Simulation summary

1. C$_{7}$H$_{4}$BClF$_{3}$KO in P2$_{1}$/c, monoclinic: r²SCAN+rVV10 number of 2p electrons per carbon atom in filled states 2.7, occupied C 2p band center relative to the valence band maximum -4.75 eV, number of 2p electrons per oxygen atom in filled states 4.6, occupied O 2p band center relative to the valence band maximum -3.32 eV, number of 3p electrons per chlorine atom in filled states 5.1, occupied Cl 3p band center relative to the valence band maximum -3.13 eV
2. La$_{4}$Si$_{2}$Sb in I$\bar{4}$2d, tetragonal: r2SCAN orbital-resolved DOS at E$_{F}$ for La 5d (eV⁻¹ per La atom) 1.33, orbital-resolved DOS at E$_{F}$ for La 4f (eV⁻¹ per La atom) 0.098, orbital-resolved DOS at E$_{F}$ for Si 3p (eV⁻¹ per Si atom) 0.16, orbital-resolved DOS at E$_{F}$ for Sb 5s (eV⁻¹ per Sb atom) 0.010, orbital-resolved DOS at E$_{F}$ for Sb 5p (eV⁻¹ per Sb atom) 0.095
3. NiFe$_{5}$ in Cmmm, orthorhombic: r2SCAN V$_{zz}$ at the Ni nucleus 0.46 ×10²¹ V/m², nickel electric field gradient (EFG) asymmetry parameter 0.89, magnitude of the Ni quadrupole coupling constant 1.80 MHz, highest nuclear quadrupole resonance frequency of nickel 1.01 MHz
4. Nb$_{3}$CuSe$_{6}$ in P6$_{3}$/mcm, hexagonal: r2SCAN formation energy -0.89 eV atom⁻¹
5. Ni$_{3}$TeSe in P2$_{1}$/m, monoclinic: r2SCAN average Bader charge of Ni 0.18 e, average Bader charge of Te -0.06 e, average Bader charge of Se -0.49 e
6. C2H3KS3 in P21/c: r²SCAN + spin-orbit coupling spin splitting of the valence band 0.00 meV, spin-splitting coefficient α$_{VB}$ 0.00 eV Å, spin splitting of the conduction band 0.00 meV, SOC-induced spin-splitting parameter α (conduction band) 0.00 eV Å
7. PuHgAgO$_{5}$ in C2/c, monoclinic: r2SCAN number of 5f electrons per plutonium atom in filled states 4.8, occupied Pu 5f band center relative to the valence band maximum -2.29 eV, number of 2p electrons per oxygen atom in filled states 4.6, occupied O 2p band center relative to the valence band maximum -3.00 eV
8. U$_{2}$CdRb$_{2}$Te$_{6}$ in C2/m, monoclinic: r²SCAN+rVV10 shifted to the HSE06 gap real part of the refractive index for E ∥ a at 589 nm 1.85, refractive index along the b axis at 589 nm 1.50, refractive index n for 589 nm light polarised normal to (001) 2.40
9. tantalum(IV) telluride in Pnma, orthorhombic: r²SCAN+rVV10 orbital-resolved DOS at E$_{F}$ for Ta 5d (eV⁻¹ per Ta atom) 0.78, orbital-resolved DOS at E$_{F}$ for Te 5s (eV⁻¹ per Te atom) 0.012, orbital-resolved DOS at E$_{F}$ for Te 5p (eV⁻¹ per Te atom) 0.25
10. Th5Sc3 in P4/mmm: r2SCAN ε″ (interband, 3 eV) 10, ε″ (interband, 5 eV) 5.6
11. Mn$_{2}$LaSr$_{2}$O$_{7}$ in I4mm, tetragonal: r²SCAN+U (remark: metallic, and in good metals electrons carry most of the heat) ratio of bulk modulus to shear modulus 1.83, longitudinal wave velocity 6.72 km/s, v$_{t}$ 3.78 km/s, Debye-averaged speed of sound 4.21 km/s, characteristic Debye temperature Θ 539 K, κ$_{L}$,min 1.5 W m-1 K-1
12. MnCdBr$_{4}$ in R$\bar{3}$m, rhombohedral: r²SCAN+U+rVV10 average electron effective mass 0.33 m_e
13. Nb$_{2}$Ta$_{3}$B$_{6}$ in Cmmm, orthorhombic: r2SCAN 450 nm reflectance 46 %, 550 nm reflectance 51 %, 633 nm reflectance 55 %, 650 nm reflectance 56 %
14. Ni$_{3}$Te$_{2}$ in P2$_{1}$/m, monoclinic: r2SCAN 450 nm reflectance 37 %, 550 nm reflectance 44 %, 633 nm reflectance 55 %, 650 nm reflectance 57 %
15. K2Fe3(P2O7)2·2H2O in P21/c: r²SCAN+U ΔE$_{hull}$ 0.0 meV/atom, theoretical density 3.03 g/cm³
16. C4H7LiO2 in P21/c: r²SCAN+rVV10 ∂E$_{g}$/∂p 22.6 meV/GPa, calculated band-gap deformation potential dE_g/d ln V -0.28 eV, calculated logarithmic volume derivative of the minimum direct bandgap -0.30 eV, hydrostatic bulk modulus 12.6 GPa
17. Rb3CuCd2Cl9 in C2/m: r²SCAN+U+rVV10 formation energy -1.61 eV atom⁻¹
18. In$_{4}$CoY in Pmma, orthorhombic: r2SCAN orbital-resolved DOS at E$_{F}$ for Y 4d (eV⁻¹ per Y atom) 0.32, orbital-resolved DOS at E$_{F}$ for Co 3d (eV⁻¹ per Co atom) 0.42, orbital-resolved DOS at E$_{F}$ for In 5s (eV⁻¹ per In atom) 0.025, orbital-resolved DOS at E$_{F}$ for In 5p (eV⁻¹ per In atom) 0.093
19. GaNi$_{2}$Co$_{5}$ in Amm2, orthorhombic: r2SCAN theoretical density 9.11 g/cm³
20. Zr2FeIn in P4/mmm: r2SCAN magnetic moment on the zirconium atom -0.34 μB, magnetic moment on the iron atom 2.06 μB, magnetic moment on the indium atom 0.03 μB
21. ordered Ba$_{0.75}$Sr$_{0.25}$TiO$_{3}$ in I4mm, tetragonal: r2SCAN average Bader charge of Ba 1.57 e, average Bader charge of Sr 1.64 e, average Bader charge of Ti 2.31 e, average Bader charge of O -1.30 e
22. InZr$_{3}$N in P$\bar{1}$, triclinic: r2SCAN bare plasma frequency ω$_{pl}$ 2.26 eV, rms Fermi velocity ⟨v_F²⟩^(1/2) 2.89 ×10⁵ m/s, ρ$_{0λ}$ product 30.6 ×10⁻¹⁶ Ω m², lowest free-carrier plasma energy 1.97 eV, maximum plasma frequency 2.59 eV, product of resistivity and electron mean free path along the most favourable axis 25.1 ×10⁻¹⁶ Ω m²
23. MoHf$_{6}$Sb$_{2}$ in P$\bar{6}$2m, hexagonal: r2SCAN bulk resistivity times mean free path along the axis where the product is largest 48.8 ×10⁻¹⁶ Ω m²
24. RbLiTeO3·2H2O in P1: r2SCAN energy offset between the first and second valence bands 0.57 eV